Simulation summary

At the HSE06 level, a zinc-on-platinum substitution in FeSi-type AlPt (1 of 16 replaced) shows a near-Fermi-level density of states (DOS, window half-width ≈ 0.4 eV) of 0.101 states/eV per atom.